Q: What does r2SCAN ΔSCF give for an O atom (neighbours In at 2.12 Å (which has 6 O), In at 2.15 Å (5 O), In at 2.20 Å (6 O), In at 2.27 Å (5 O)) in amorphous 10:1:1 indium-gallium-zinc oxide (melt-quench model no. 7, without defects) (remark: not checked against measurements; a learned potential made the glass)?
A: The ΔBE(O 1s) relative to the O mean in the defect-free film is -0.09 eV.

Q: What does r2SCAN ΔSCF give for In on Hf's site next to a vacancy of O in monoclinic HfO2 in P21/c (charge -3, on the O site with 3 Hf at 2.04 to 2.14 Å, atom: O with 2 Hf at 2.02 to 2.08 Å and 1 In at 2.14 Å, 2.1 Å from the defect) (remark: such values missed their lab check)?
A: The O 1s binding energy shift with respect to the corresponding site in the pristine bulk is -0.98 eV, the O 1s binding energy minus its site-averaged value in the defect-free lattice is -1.23 eV, the initial-state component of the oxygen 1s XPS chemical shift, referenced to the same crystallographic site in the defect-free host is -0.76 eV and the core-hole screening component of the oxygen 1s XPS chemical shift vs. the same crystallographic site in the defect-free crystal is -0.22 eV.